At the RPBE ΔSCF on r2SCAN+rVV10 geometries level, a surface Ti atom (bonded to H and 5 N; 0.1 Å below the adsorbate-free surface's top heavy atom) beside intact adsorbed AlHMe2 on bare TiN(100) surface (adsorption density 0.86 nm⁻²) (remark: its lab check passed, but had no case like this; its calibration, in a metal, may not carry over) shows a core-level Ti 2p3/2 binding energy (from the Fermi level, calibrated to one measured line) of 454.74 eV.

According to r²SCAN, an O atom (bonded to 3 In; 3.10 Å from the defect) at two interstitial H from a split H2 (charge 0; as one H on metal and a hydroxyl; the metals nearest to either H are In at 1.8 Å, Zn at 2.3 Å, In at 2.6 Å, In at 2.8 Å and In at 3.2 Å) in a-In-Zn-O (cation ratio In:Zn = 5:1) (remark: such values missed their lab check; a learned potential made the glass) has a quadrupole coupling C_Q of ¹⁷O of 5.22 MHz and a field-gradient asymmetry η of 0.06.

According to r²SCAN, an O atom (bonded to 1 In and 3 Ga; 3.82 Å from the defect) at interstitial H (charge +1; as a hydroxyl; nearest metals Ga at 2.4 Å, In at 2.6 Å, Ga at 3.1 Å, Ga at 3.2 Å and In at 3.2 Å) in a-In-Ga-O (cation ratio In:Ga = 1:2) (remark: such values missed their lab check; a learned potential made the glass; includes a lasting rearrangement of the glass) has a quadrupole coupling C_Q of ¹⁷O of 2.06 MHz and a field-gradient asymmetry η of 0.54.

According to rev-vdW-DF2, atomic H adsorbed on Ru(10-15) precovered with 0.6 cymene per nm² (1.69 nm² cell, cymene: p-cymene) (remark: this method missed its lab check on clean surfaces; the search may have missed a lower arrangement of the layer; the clean surface's cell may differ in width) has a change in adsorption energy from the clean surface (positive if weaker) of -0.07 eV.

At the r²SCAN level, an O atom (bonded to 3 Ga; 3.48 Å from the defect) at interstitial H (charge -1; as a hydroxyl; nearest metals Ga at 2.5 Å, Ga at 2.5 Å, Ga at 2.8 Å, Ga at 2.9 Å and Ga at 3.1 Å) in am-Ga$_{2}$O$_{3}$ (remark: such values missed their lab check; a learned potential made the glass; metals trap two of the electrons) shows a quadrupole coupling C_Q of ¹⁷O of 4.65 MHz and a field-gradient asymmetry η of 0.51.

According to HSE06-D3(BJ)//r2SCAN+rVV10, the reaction GeH4(g) → GeH3* + H* (dissociative adsorption; GeH3 goes to the N atom and H to the Ga atom) at two top atoms that face each other across a trough (bare Ga and bare N) on clean GaN(10-10) (1.32 nm² cell) (remark: r2SCAN+rVV10 missed its lab check on barriers) has an activation barrier (from the adsorbed state) of 0.28 eV, a transition-state energy (relative to the separated reactants) of -0.29 eV and a reverse barrier of 1.21 eV.

According to ωB97M-V//r2SCAN+rVV10, HNMe2 adsorbed on AlN(10-10), with one F on each top Al and one H on each top N (intact molecule, surface coverage 1.08 nm^-2) (remark: not checked against measurements) has an adsorption energy (negative if bound) of -0.82 eV.

According to HSE06 on r2SCAN geometries, an O atom (of a hydroxyl; neighbours Zn at 1.95 Å (which has 4 O), Zn at 2.00 Å (4 O); H at 0.983 Å; 0.98 Å from the defect) at interstitial H (charge +1; as a hydroxyl; nearest metals Zn at 2.4 Å, Zn at 2.6 Å, Zn at 3.1 Å, Ga at 3.1 Å and Zn at 3.1 Å) in a-Ga-Zn-O (cation ratio Ga:Zn = 1:5) (remark: such values missed their lab check; a learned potential made the glass) has a quadrupole coupling C_Q of ¹⁷O of 6.96 MHz and a field-gradient asymmetry η of 0.55.

According to DD-PBE0 on r2SCAN+rVV10 geometries, Zn-doped SrZrO$_{3}$ perovskite (1 Zn replacing Sr per 8 f.u.) (stress-free, space group Pm) (remark: not checked against measurements) has a calculated band gap of 5.77 eV.

According to RPBE//r2SCAN+rVV10, the etch step F2(g) → F (on a further Si and a further Si) + F (on the site's own Si), with the surface's Si-Si parted (the first reaction of F2 near the Si-Si dimer bond of (*Si)2(*SiH)SiH; biaxially strained by +2%) on (2×1) Si(100) with one hydrogen atom chemisorbed on each atom of the surface dimers (simulation box with 1.23 nm² in-plane area) (remark: not checked against measurements) has a reaction energy (from the separated reactants to the product) of -5.05 eV.

According to DD-PBE0 on HSE06 geometries, the fluorine–yttrium complex (F$_{O}$–Y$_{Hf}$) in ordered Hf$_{0.5}$Zr$_{0.5}$O$_{2}$ (Pc) (polar orthorhombic phase, Hf and Zr in alternate (001) planes, charge +1, spin 1/2, on the O site with 2 Hf and 1 Zr at a mean 2.11 Å, about C1 symmetry, nucleus: Zr with 7 O at 2.09 to 2.26 Å, 2.12 Å from the atom with the most spin) (remark: a lower, rearranged state exists; the isotropic part lacks core polarization) has an axial ⁹¹Zr hyperfine coupling b (A∥ = a + 2b) of 0.33 MHz.

According to r2SCAN on HSE06 geometries, ruthenium at the zirconium position (Ru$_{Zr}$) in baddeleyite (zirconium dioxide) (defect charge +1, electron spin 3/2, point symmetry ~C1) has a net spin on all the O atoms of 0.90 electrons, a net spin on all the Ru atoms of 2.06 electrons and a net spin on all the Zr atoms of 0.05 electrons.

According to ωB97M-V//ωB97X-D3(BJ), the gas-phase dissociation TeH(hmds) → Te(hmds) + H (hmds: bis(trimethylsilyl)amido) (remark: not checked against measurements) has a bond dissociation energy at 0 K of 2.55 eV.

According to RPBE + a Boltzmann size-effect model, TiRuP (P-62m) ((11-20) top surface, current in that plane and perpendicular to [0001], single crystal with fully diffuse surfaces) (remark: not checked against measurements; its bulk resistivity comes from a calculation that missed its lab check; the phonons aren't converged; the lattice has imaginary phonons at 295 K in one or more functionals; the mean free path is too short for Boltzmann transport to be reliable) has a square-wire resistivity at 295 K (5 nm wide) of 863 μΩ cm, a square-wire resistivity at 295 K (10 nm wide) of 831 μΩ cm and a square-wire resistivity at 295 K (20 nm wide) of 815 μΩ cm.

At the RPBE//r2SCAN+rVV10 level, the reaction Sn* + GeCl4(g) → [1 Ge in Sn's place]* + SnCl4(g) at a top Sn atom (originally bonded to 5 O) on bare rutile SnO2(110) (1.29 nm² cell) (remark: not checked against measurements; sensitive to the slab's thickness) shows a reaction energy of the conversion of -0.16 eV.

According to r2SCAN on HSE06 geometries, the tin–vacancy complex (Sn$_{Ge}$–V$_{Si}$) in zinc-blende Si$_{0.5}$Ge$_{0.5}$ (ordered alloy, spin-1 center in the 0 charge state, nearly C_3v symmetric) (remark: the ground state is unsure; probably depends on the cell's size) has a net spin on all the Ge atoms of 1.22 electrons, a net spin on all the Si atoms of 0.81 electrons and a net spin on all the Sn atoms of -0.02 electrons.

At the r2SCAN with semicore states level, an O atom (bonded to 1 Ga and 2 Zn at 1.87 to 2.03 Å) in a-Ga-Zn-O (cation ratio Ga:Zn = 1:2) (non-defective cell, melt-quench realization 4) (remark: such values missed their lab check; a learned potential made the glass) shows a quadrupole coupling C_Q of ¹⁷O of 4.81 MHz.

According to r2SCAN+rVV10, the reaction O-H* + O-Y(OH)2* → (O)2Y(OH)* + H2O (condensation; following O-H* + YCp3 → O-Y(C5H5)2* + CpH and then O-Y(C5H5)2* + H2O → O-Y(C5H5)(OH)* + CpH and then O-Y(C5H5)(OH)* + H2O → O-Y(OH)2* + CpH; the grafted Y is bonded to two O and one OH of the surface) on amorphous SiO$_{2}$ with 4.1 × 10¹⁴ OH groups/cm² (simulation box cross-sectional area: 1.45 nm2) (remark: not checked against measurements; a surface group had already gained or lost an atom, unlike in the equation; may be largely strain; one patch of a glass that a learned potential made; the starting fragment isn't quite the equation's) has an activation barrier (from the start of the path) of 0.12 eV, a reverse barrier (from the adsorbed products) of 0.25 eV and an overall barrier (largest rise from any state to a later one, desorption included) of 0.98 eV.

According to r²SCAN, a Ti atom (bonded to 6 N at 1.78 to 2.40 Å; bonded to the added N; in the electrode's outer plane) at N on O's site (2.0 Å into the amorphous ZrO2 from the electrode's outer plane) in a stack of amorphous ZrO2 between TiN(001) electrodes with 5.2 more O per nm² (remark: one small model of the interface) has a Bader charge of Ti (ground state) of 1.98 e.

According to r²SCAN, the hafnium–oxygen complex (Hf$_{In}$–O$_{i}$) in bixbyite indium(III) oxide (charge -1, C1 symmetry, local vibrational mode: the 5th highest of 5, mostly of atoms other than the defect's O) (remark: its lab check passed, but had no case like this; may lie within the host's longitudinal optical band) has an isotope shift of the harmonic wavenumber (¹⁸O in place of ¹⁶O at the defect's O) of -1.9 cm-1.

At the r²SCAN level, in-plane N diffusion along the coincidence interface between Rh(111) and Si-terminated 3C-SiC(111) (surface cell ratio 4:3, misorientation 30°, ε1 = 0.7% and ε2 = 0.7% in SiC) (remark: this method missed its lab check; an idealized interface) shows a segregation energy from its most stable site in bulk Rh (negative if bound) of -1.06 eV.

At the r²SCAN level, interstitial P in CoSi2 (Fm-3m) (P takes a site of Co and pushes that atom out, under 1 bar of P2, if no compound forms) (remark: not checked against measurements) shows a log10 of the solubility in P atoms per host atom (100 °C) of -7.7, a log10 of the solubility in P atoms per host atom (400 °C) of -6.2 and a log10 of the solubility in P atoms per host atom (800 °C) of -5.5.

At the RPBE//rev-vdW-DF2 level, the reaction Pt(CH3)2(CO)2* → Pt(CH3)(CO)2* + CH3* on Si-terminated PtSi(011) (axes b < a < c) precovered with 5.7 I per nm² (slab area 1.58 × 10⁻¹⁴ cm² per cell) (remark: the surface itself rearranges; the layer rearranges into a higher form than its reference, and a lower one may exist; the reactant is unbound in this method, so this means little) shows an activation barrier from the adsorbed reactant of 3.41 eV.

At the r²SCAN level, an O atom (bonded to 1 In and 2 Ga; 3.98 Å from the defect) at interstitial H (charge -1; as H on metal; nearest metals Ga at 1.8 Å, In at 1.9 Å, Ga at 2.2 Å, Ga at 3.2 Å and Ga at 3.3 Å) in amorphous 1:4:1 indium-gallium-zinc oxide (remark: such values missed their lab check; a learned potential made the glass; usually not the lowest form at this charge; includes a lasting rearrangement of the glass) shows a quadrupole coupling C_Q of ¹⁷O of 5.35 MHz and a field-gradient asymmetry η of 0.59.

At the GGA-PBEsol level, RuSi (ruthenium monosilicide) (Pm$\bar{3}$m) (under uniaxial strain perpendicular to (110), in-plane lattice parameters fixed) (remark: past the first instability in r2SCAN) shows a true tensile stress (at 27% tensile strain) of 37.7 GPa and a true tensile stress (at 30% tensile strain) of 36.5 GPa.

According to r²SCAN, a regular Si–O bond in the interfacial region of SiO$_{2}$ on 4H-SiC(11$\bar{2}$0) (0.2 Å into the 4H-SiC from interface 1, total charge 0, reaction: Si-O + H2O → Si-OH + H-O) (remark: one path at one site in one model; may include a change elsewhere in the stack; the products have a lower arrangement; only H's modes are counted, with one too many at the saddle; not checked against measurements) has a zero-point correction to the forward barrier (with hydrogen) of -0.019 eV, a zero-point correction to the forward barrier (with deuterium) of -0.014 eV, a zero-point correction to the reverse barrier (with hydrogen) of -0.008 eV, a zero-point correction to the reverse barrier (with deuterium) of -0.006 eV, a zero-point correction to the reaction energy (with hydrogen) of -0.011 eV and a zero-point correction to the reaction energy (with deuterium) of -0.008 eV.

At the r2SCAN+rVV10 level, a surface Ti atom (bonded to 5 O, and to O of the adsorbate; 0.8 Å below the adsorbate-free surface's top heavy atom) beside intact adsorbed CoCp(CO)2 on pristine (101) facet of anatase TiO$_{2}$ (adsorption density 0.86 nm⁻²) shows a shortest bond length Ti-O of 1.80 Å, a longest bond length Ti-O of 2.04 Å and a bond length Ti-O (to the adsorbate) of 2.39 Å.

At the rev-vdW-DF2 level, the band of the antisymmetric Hf-O stretch of OH bonded to two Hf (mixed with the antisymmetric Hf-O stretch of O bonded to two Hf and Mo; 2 modes per cell) at the reacting site before the step O-H* + O-MoO2Cl* → (O)2MoO2* + HCl (earlier: MoO2Cl2 binds at O-H and loses Cl as HCl) on hydroxylated (001) face of monoclinic-phase HfO$_{2}$ with bridge-bonded OH at an areal density of 7.6 nm⁻² (computational cell 1.1 nm² in area) shows a mean length of the stretching bonds of 2.091 Å.

According to RPBE//rev-vdW-DF2, CH3CH2CH3 adsorbed on Al-terminated Ni2Al3(10-11) (remark: the same calculation in rev-vdW-DF2 missed its lab check) has an adsorption energy (negative if bound) of 0.13 eV and a formation energy (against CH4(g) and H2(g)) of 1.73 eV.

At the r²SCAN level, a free-standing 1.02 nm diameter [100] nanowire of TiSi (Pnma) (36 atoms per repeat, as Ti18Si18, 300 K, current along the wire) (remark: not checked against measurements; magnetic here, unlike the bulk, perhaps spuriously; functionals differ widely on its moments) shows a ballistic conductance (Fermi level shifted by -0.2 eV) of 2.37 G₀, a ballistic conductance (Fermi level shifted by -0.1 eV) of 2.14 G₀, a ballistic conductance (Fermi level shifted by +0.1 eV) of 1.53 G₀ and a ballistic conductance (Fermi level shifted by +0.2 eV) of 1.70 G₀.

At the harmonic transition-state theory on rev-vdW-DF2 level, the reaction Cu(hfac)(vtms)* → Cu(hfac)* + vtms* on Cu(111) (hfac: hexafluoroacetylacetonate, vtms: vinyltrimethylsilane, SiC5H12) (remark: this method missed its lab check on barriers; only an estimate, as no saddle converged) shows a log10 of the forward rate constant in s⁻¹ (200 °C) of 4.7, a log10 of the forward rate constant in s⁻¹ (300 °C) of 6.1, a log10 of the forward rate constant in s⁻¹ (400 °C) of 7.0, a log10 of the backward rate constant in s⁻¹ (300 °C, per site at unit coverages) of 9.4 and a log10 of the reaction probability per collision from the gas (300 °C) of -1.2.

According to r²SCAN, Zr at the Ru/TiN coincidence phase boundary, (0001) plane of Ru against the Ti-terminated (111) plane of TiN (one impurity atom per 1.01 nm², near-coincidence match of 16:13 surface cells, in-plane rotation 13.9°, misfit accommodated by straining TiN 0.3% and 0.3%) (remark: this method missed its lab check; an idealized interface, with no sites tried inside the TiN; the conductor would break within itself first) has a Rice-Wang change in the work of separation per solute atom (negative if embrittling) (solute on the Ru fracture surface) of -1.26 eV and a change in the work of separation per area (solute on the Ru fracture surface) of -0.20 J/m².